First-principles data

formula	space group	theory	result
LuPdZn	P6̄2m, hexagonal	r2SCAN meta-GGA	elastic constant (C11) 144 GPa; elastic constant (C12) 83.2 GPa; elastic constant (C13) 93.5 GPa; elastic constant (C33) 116 GPa; elastic constant (C44) 32.1 GPa
Ba₂CoO₄	P2₁/c, monoclinic	r²SCAN+U	mean Bader basin volume (Ba) 23.7 Å³; mean Bader basin volume (Co) 8.8 Å³; mean Bader basin volume (O) 15.7 Å³
Y₂HfTaN₄	P2/m, monoclinic	r2SCAN meta-GGA	field gradient Vzz (Hf) 2.90 ×10²¹ V/m²; field gradient's asymmetry (Hf) 0.90; quadrupole coupling size (Hf) 236 MHz; highest NQR line (Hf) 46.2 MHz; field gradient Vzz (Ta) 2.98 ×10²¹ V/m²; field gradient's asymmetry (Ta) 0.68
LaSb₃	Pm3̄m, cubic	r²SCAN+rVV10	field gradient Vzz (La) 0.00 ×10²¹ V/m²; field gradient Vzz (Sb) 29.5 ×10²¹ V/m²; field gradient's asymmetry (Sb) 0.00; quadrupole coupling size (Sb) 388 MHz; highest NQR line (Sb) 116 MHz